First-principles data

## monoclinic copper tantalum fluoride CuTaF8 (P2/c)
r2SCAN+rVV10 results
density: 5.32 g/cm³
energy above competing phases: 24 meV/atom
cohesive energy: 4.70 eV/atom

## monoclinic chromium iron arsenide CrFe3As3 (C2/m)
r2SCAN+rVV10 results
density: 7.04 g/cm³
energy above competing phases: 111 meV/atom
cohesive energy: 4.04 eV/atom
states at Fermi level: 0.41 per eV per atom

## tetragonal La-Co-Zn compound La2CoZn4 (P4/nmm)
r²SCAN results
density: 7.27 g/cm³
energy above competing phases: 119 meV/atom
cohesive energy: 2.86 eV/atom
states at Fermi level: 0.44 per eV per atom

## tetragonal VSb2O4 (P4_2/mbc)
r²SCAN results
density: 5.79 g/cm³
energy above competing phases: 107 meV/atom
cohesive energy: 4.72 eV/atom
states at Fermi level: 0.12 per eV per atom

## rhombohedral BiMg2Se3F (R-3)
r2SCAN+rVV10 results
density: 5.62 g/cm³
energy above competing phases: 44 meV/atom
cohesive energy: 3.74 eV/atom

## hexagonal zirconium germanide Zr5Ge3 (P6_3/mcm)
r²SCAN results
density: 7.05 g/cm³
energy above competing phases: -13 meV/atom
cohesive energy: 5.89 eV/atom
states at Fermi level: 0.42 per eV per atom
measured: density = 7.29 g/cm³ (Mn5Si3 type, x-ray density)

## monoclinic RuIrTeO6 (P2_1)
r2SCAN+rVV10 results
density: 8.17 g/cm³
energy above competing phases: 42 meV/atom
states at Fermi level: 0.19 per eV per atom

## 1T-PtSe2 (P-3m1)
r2SCAN+rVV10 results
density: 9.23 g/cm³
cohesive energy: 4.28 eV/atom
states at Fermi level: 0.081 per eV per atom
measured: density = 9.53 g/cm³